Simulation summary

single Cu adatom on W(110) covered by one pseudomorphic Pt layer by transition-state theory on r2SCAN+rVV10 (remark: not checked against measurements; the added element's arrangement is assumed) → hopping rate per path in the easiest direction at 25 °C 1.2e+07 s⁻¹, hopping rate per path in the easiest direction at 100 °C 1.2e+08 s⁻¹, hopping rate per path in the easiest direction at 250 °C 1.8e+09 s⁻¹, hopping rate per path in the easiest direction at 400 °C 7.9e+09 s⁻¹
a single Hf adatom on Ni(111) by transition-state theory on RPBE (remark: the same calculation in r2SCAN+rVV10 missed its lab check on barriers; only a scale, as the barrier is under 3 kT) → hopping rate per path in the easiest direction at 250 °C 1.6e+11 s⁻¹, hopping rate per path in the easiest direction at 400 °C 2.7e+11 s⁻¹
single Ti atom adsorbed on TiN(111) with a complete O overlayer at the bulk-continuation N sites by transition-state theory on RPBE with r2SCAN+rVV10's prefactor (remark: the same calculation in r2SCAN+rVV10 missed its lab check on barriers; an idealized termination) → hopping rate per path in the easiest direction at 25 °C 6e-09 s⁻¹, hopping rate per path in the easiest direction at 100 °C 0.00011 s⁻¹, hopping rate per path in the easiest direction at 250 °C 8.1 s⁻¹, hopping rate per path in the easiest direction at 400 °C 4100 s⁻¹
single Co adatom on the Ru_0.75Mn_0.25 top layer of Ru(0001) by transition-state theory on r2SCAN+rVV10 with PBEsol's prefactor (remark: not checked against measurements; the program warned about an electronic state; the added element's arrangement is assumed) → hopping rate per path in the easiest direction at 25 °C 4100 s⁻¹, hopping rate per path in the easiest direction at 100 °C 270000 s⁻¹, hopping rate per path in the easiest direction at 250 °C 3.1e+07 s⁻¹, hopping rate per path in the easiest direction at 400 °C 4.3e+08 s⁻¹
Ag/Ag(1 ML)/Pt(111) with the overlayer pseudomorphic, single adatom by transition-state theory on RPBE with PBEsol's prefactor (remark: not checked against measurements; the added element's arrangement is assumed; only a scale, as the barrier is under 3 kT) → hopping rate per path in the easiest direction at 25 °C 2.8e+11 s⁻¹, hopping rate per path in the easiest direction at 100 °C 3.8e+11 s⁻¹, hopping rate per path in the easiest direction at 250 °C 5.4e+11 s⁻¹, hopping rate per path in the easiest direction at 400 °C 6.6e+11 s⁻¹
a single Pt adatom on Ag(111) by transition-state theory on PBEsol with r2SCAN+rVV10's prefactor (remark: the same calculation in r2SCAN+rVV10 missed its lab check on barriers; only a scale, as the barrier is under 3 kT) → hopping rate per path in the easiest direction at 25 °C 1.9e+11 s⁻¹, hopping rate per path in the easiest direction at 100 °C 3e+11 s⁻¹, hopping rate per path in the easiest direction at 250 °C 5e+11 s⁻¹, hopping rate per path in the easiest direction at 400 °C 6.7e+11 s⁻¹
single Cu adatom on 1.5% biaxially tensile-strained Mo(110) by transition-state theory on r2SCAN+rVV10 (remark: not checked against measurements) → hopping rate per path in the easiest direction at 25 °C 2.5e+07 s⁻¹, hopping rate per path in the easiest direction at 100 °C 2.1e+08 s⁻¹, hopping rate per path in the easiest direction at 250 °C 2.4e+09 s⁻¹, hopping rate per path in the easiest direction at 400 °C 9.4e+09 s⁻¹
palladium adatom on copper (111) by transition-state theory on RPBE with r2SCAN+rVV10's prefactor (remark: the same calculation in r2SCAN+rVV10 missed its lab check on barriers; only a scale, as the barrier is under 3 kT) → hopping rate per path in the easiest direction at 25 °C 4e+11 s⁻¹, hopping rate per path in the easiest direction at 100 °C 5.5e+11 s⁻¹, hopping rate per path in the easiest direction at 250 °C 7.7e+11 s⁻¹, hopping rate per path in the easiest direction at 400 °C 9.4e+11 s⁻¹